{"formula": "Fe3N4", "sg": "Fd-3m, No. 227", "xc": "DFT-PBE", "net magnetization [μ_B/atom]": 0.41}
{"formula": "cuprous chromite", "sg": "C2/m, No. 12", "case": "biaxially strained by +1% in the (001) plane, cell otherwise fixed", "xc": "PW91", "net magnetization [μ_B/atom]": 0.00}
{"formula": "CoCuRh4O8", "sg": "F-43m", "case": "-2.25% uniaxial strain along [001], other dimensions held", "xc": "DFT-PBEsol", "net magnetization [μ_B/atom]": 0.25}
{"formula": "CoCu2", "sg": "P-3m1", "xc": "DFT-r2SCAN", "net magnetization [μ_B/atom]": 0.60}
{"formula": "V3Fe12Al", "sg": "P-6m2, No. 187", "xc": "DFT-PBE", "net magnetization [μ_B/atom]": 1.08}
{"formula": "FeZr2O5", "sg": "Cmcm", "xc": "DFT-r2SCAN", "net magnetization [μ_B/atom]": 0.50}
{"formula": "VAsCl", "sg": "Amm2, No. 38", "case": "-0.8% uniaxial strain parallel to [001]", "xc": "PBE+D3(BJ)", "net magnetization [μ_B/atom]": 0.00}
{"formula": "Ir2NiCu", "sg": "P-6m2, No. 187", "xc": "DFT-PBE", "remark": "doubtful", "net magnetization [μ_B/atom]": 0.40}
{"formula": "CuVSSe", "sg": "Pmm2, No. 25", "xc": "AM05", "net magnetization [μ_B/atom]": 0.50}
{"formula": "Tl6MnO4", "sg": "P63mc, No. 186", "xc": "DFT-r2SCAN", "net magnetization [μ_B/atom]": 0.46}
{"formula": "L12 PtNi3", "sg": "Pm-3m", "expt.": "saturation moment per atom 0.38 μB (Cu3Au type (L1_2), ordered, annealed, ordered; extrapolated to 0 K)", "xc": "DFT-r2SCAN", "net magnetization [μ_B/atom]": 0.69}
{"formula": "MoMnB2", "sg": "I41md, No. 109", "xc": "DFT-PBE", "net magnetization [μ_B/atom]": 0.45}